Calculated properties

the gas-phase protolysis MoH2Cp2 + CH3OH → MoH2(CH3O)Cp + CpH was studied in ωB97M-V//ωB97X-D3(BJ), where its Eckart-barrier tunneling enhancement factor at the highest saddle point at 100 °C equals 3, its Eckart-barrier tunneling enhancement factor at the highest saddle point at 200 °C equals 1.9, its Eckart-barrier tunneling enhancement factor at the highest saddle point at 300 °C equals 1.6 and its Eckart-barrier tunneling enhancement factor at the highest saddle point at 400 °C equals 1.4. Within ωB97M-V//ωB97X-D3(BJ), the protonolysis reaction WCl5 + CH3CH(CH3)OH → W(CH3CH(CH3)O)Cl4 + HCl in the gas phase is found to have an Eckart-barrier tunneling enhancement factor at the highest saddle point at 100 °C of 1, an Eckart-barrier tunneling enhancement factor at the highest saddle point at 200 °C of 1, an Eckart-barrier tunneling enhancement factor at the highest saddle point at 300 °C of 1 and an Eckart-barrier tunneling enhancement factor at the highest saddle point at 400 °C of 1. the gas-phase reaction Ru(chd)(CO)2 + C6H5OH → RuH(OC6H5)(chd)(CO)2 (second reactant: a molecular model of a phenolic hydroxyl; surface modeled: an oxidised carbon mask, or a resist; chd: 1,3-cyclohexadiene) was studied in ωB97M-V//ωB97X-D3(BJ), where its Eckart-barrier tunneling enhancement factor at the highest saddle point at 100 °C equals 2.6, its Eckart-barrier tunneling enhancement factor at the highest saddle point at 200 °C equals 1.8, its Eckart-barrier tunneling enhancement factor at the highest saddle point at 300 °C equals 1.5 and its Eckart-barrier tunneling enhancement factor at the highest saddle point at 400 °C equals 1.3. the gas-phase reaction Al(CH3)3 + Si(NH2)4 → Al(CH3)2(NH2) + Si(CH3)(NH2)3 (second reactant: a molecular model of an amino group; surface modeled: silicon nitride) was studied in ωB97M-V//ωB97X-D3(BJ), where its Eckart-barrier tunneling enhancement factor at the highest saddle point at 100 °C equals 1, its Eckart-barrier tunneling enhancement factor at the highest saddle point at 200 °C equals 1, its Eckart-barrier tunneling enhancement factor at the highest saddle point at 300 °C equals 1 and its Eckart-barrier tunneling enhancement factor at the highest saddle point at 400 °C equals 1.